{"compound": "amorphous InGaZnO₄ cooled from the melt at 270 K/ps", "system": "O atom (bonded to 2 In and 1 Zn; to 3 In and 1 Zn without the defect; 2.75 Å from the defect) at an O vacancy holding one H (charge +1; as H on metal; the missing O was bonded to 2 In, 1 Ga and 1 Zn; nearest metals Ga at 1.8 Å, Zn at 2.2 Å, In at 2.6 Å, In at 2.8 Å and Ga at 3.3 Å)", "method": "LAK on r2SCAN geometries", "remark": "such values missed their lab check; a learned potential made the glass", "¹⁷O quadrupole coupling constant (C_Q) [MHz]": -3.40}
{"compound": "HCl* → Cl* + H* on C-precovered Mo(110) (5.3 C/nm²)", "system": "1.12 nm² surface supercell", "method": "harmonic transition-state theory on optB88-vdW//rev-vdW-DF2", "remark": "the same calculation in rev-vdW-DF2 missed its lab check on clean surfaces' barriers; the surface itself rearranges; the layer rearranges into a lower form than its reference; the layer has a lower arrangement that the search missed; the saddle is mainly another motion than the bond's breaking", "log10(k_rev/s⁻¹) at 300 °C, per site at unit coverages": -8.7}
{"compound": "[Mg(H₂O)₆]²⁺ + C₃H₂O₄²⁻ = [Mg(C₃H₂O₄)(H₂O)₄] + 2 H₂O (aqueous)", "system": "ligand, in any protonation state: malonate", "method": "LC-ωPBE-D3(BJ)/SMD//B3LYP-D4 with no outer waters", "remark": "the same calculation in ωB97M-V/SMD missed its lab check; the method's mean absolute error on like measurements is 8.8 log units", "log10 K_assoc at T = 25 °C": 11.8}
{"compound": "amorphous Si3N4 with 4.3 NH2 and 4.3 NH per nm², carrying the product of RuO4 → RuO4* (with new covalent bonds)", "system": "reaction RuO2(μ-O)2* + H2 → RuHO(OH)(μ-O)2*, surface cell area 1.16 nm², p = 10 Pa", "method": "transition-state theory on rev-vdW-DF2//r2SCAN+rVV10", "remark": "not checked against measurements; a spin crossing wasn't calculated; its edge-sharing tetrahedra may be unusually reactive; its electronic state is in doubt; one patch of a glass that a learned potential made; the precursor's own reaction is doubtful; the product can fall back, so it assumes a further step that takes 1 s; the slab has a lower form; with estimated vibrations", "log10 of the net rate per site in s⁻¹ at 150 °C, ignoring competing reactions": -10.1, "log10 of the net rate per site in s⁻¹ at 250 °C, ignoring competing reactions": -10.2, "log10 of the net rate per site in s⁻¹ at 350 °C, ignoring competing reactions": -10.3, "log10 of the net rate per site in s⁻¹ at 450 °C, ignoring competing reactions": -10.4}